Simulation summary

intermetallic AuCu2Li in I-4m2, #119, +2.4% (110) biaxial strain
functional: LAK
density of electronic states g(E) within roughly 0.2 eV on either side of the Fermi level: 0.251 states/eV per atom
mean Fermi velocity ⟨vF⟩: 10.38 10⁵ m/s